Within r²SCAN, Mg2Sc3CrS8 [R-3m, No. 166] (at 600 K) is found to have a heat-carrier mean free path (median) of 57 nm, a median group speed of heat-conducting phonon modes of 3.3 km s⁻¹ and a median τ of heat-carrying phonons of 14 ps.